Computed values

a-InGaZnO4 cooled at a rate of 270 × 10¹² K/s, In atom (neighbours O at 2.06, 2.11, 2.16, 2.19 and 2.23 Å; nearest metal In at 3.22 Å; 4.35 Å from the defect) at an O vacancy (charge +1; the missing O was bonded to 3 In and 1 Ga; nearest metals In at 2.1 Å, In at 2.3 Å, Ga at 2.7 Å, In at 2.8 Å and In at 3.6 Å)
functional: DFT-r2SCAN
remark: a learned potential made the glass; it may ionize in a larger cell; this form is never the stable one in HSE06
integrated s spin density within the atom's PAW sphere: 0.005 electrons
p-projected spin density integrated over the atomic PAW sphere: 0.001 electrons
d-projected spin population within the atomic PAW sphere: 0.001 electrons

amorphous InZnO_x (In/Zn = 5/1), O atom (neighbours Zn at 1.98 Å (which has 5 O), Zn at 2.07 Å (4 O), Zn at 2.09 Å (5 O), In at 2.20 Å (5 O); 2.34 Å from the defect) with the most spin in its sphere at an O vacancy holding two H (charge +1; as two H on metals; the missing O was bonded to 3 In; nearest metals In at 2.1 Å, In at 2.1 Å, In at 2.2 Å, Zn at 3.3 Å and Zn at 3.4 Å)
functional: HSE06 on r²SCAN geometries
remark: a learned potential made the glass; the structure isn't a minimum in HSE06; this form is never the stable one in HSE06
integrated s spin density within the atom's PAW sphere: 0.007 electrons
p-projected spin density integrated over the atomic PAW sphere: 0.227 electrons